Calculated properties

| Crystal | Space group | Case | Theory | Remark | Substitution energy [eV] |
|---|---|---|---|---|---|
| La$_2$Ir$_4$AsP$_3$ | P$\bar{4}$m2, No. 115 | substitutional Ge impurity at the As site (GeAs), sublattice concentration 1/4 | vdW-DF | doubtful: it includes the strain energy of another functional's geometry | -0.12 |
| cubic La2O3 | Ia-3 | Sr substituting for La (site 1 of 2), 1 in 16 | DFT (LDA) | doubtful: it includes the strain energy of another functional's geometry | 3.71 |
| HgAt2 | P42/nmc | In substituting for Hg, 1 in 8 | HSE06+D3(BJ) | doubtful: it includes the strain energy of another functional's geometry | 0.25 |
| nine-layer rhombohedral barium ruthenate | - | substitutional Sr impurity at the Ba site (SrBa) (site 2 of 2), sublattice concentration 1/6 | DFT (r2SCAN) | - | 0.35 |
| NiSi2 | Fm-3m | Pt substituting for Si, 1 in 32 | hybrid DFT (HSE06) | - | -1.88 |
| 1T-zirconium ditelluride | - | substitutional Ba impurity at the Zr site (BaZr), sublattice concentration 1/9 | r²SCAN+rVV10 | - | 1.29 |
| Ga$_4$NP$_3$ | R3m, No. 160 | substitutional Se impurity at the P site (SeP) (site 2 of 3), sublattice concentration 1/12 | DFT (PBEsol) | - | 0.02 |
| theta-aluminium oxide | C2/m, No. 12 | substitutional Sc impurity at the Al site (ScAl) (6-fold site), sublattice concentration 1/24 | DFT (PBEsol) | - | -0.88 |
| CaZrSi$_2$O$_7$ | C2, No. 5 | substitutional Ge impurity at the Si site (GeSi), sublattice concentration 1/6 | vdW-DF3-opt2 | doubtful: it includes the strain energy of another functional's geometry | 3.75 |
| Fe$_4$OF$_7$ | Imm2, No. 44 | substitutional Os impurity at the Fe site (OsFe) (site 1 of 3), sublattice concentration 1/12 | DFT (PBEsol) | - | 4.14 |
| RuPdGaAl | F-43m | Si substituting for Ga, 1 in 8 | hybrid DFT (HSE06) | doubtful: it includes the strain energy of another functional's geometry | 0.41 |
| rhombohedral Ba$_2$BiTaO$_6$ | - | substitutional Ru impurity at the Ta site (RuTa), sublattice concentration 1/4 | r²SCAN+D3(BJ) | - | 7.23 |
| Ti6O | P-31c | Se substituting for O, 1 in 6 | MACE-MPA-0 (machine-learned potential) | - | 5.48 |
| Cr$_4$Fe$_5$ | I4/mmm, No. 139 | substitutional Co impurity at the Cr site (CoCr), sublattice concentration 1/12 | SOGGA11 | doubtful: it includes the strain energy of another functional's geometry | -0.31 |
| Zr$_3$Ta$_4$C$_7$ | C2/m, No. 12 | substitutional Hf impurity at the Zr site (HfZr) (site 1 of 2), sublattice concentration 1/9 | vdW-DF3-opt2 | doubtful: it includes the strain energy of another functional's geometry | -0.14 |
| V$_6$Cr$_5$Al | C2/m, No. 12 | substitutional Mn impurity at the vanadium site (Mn$_{\mathrm{V}}$) (next to 1 Al, 7 Cr and 6 V), sublattice concentration 1/12 | r²SCAN-L | doubtful: it includes the strain energy of another functional's geometry | 0.06 |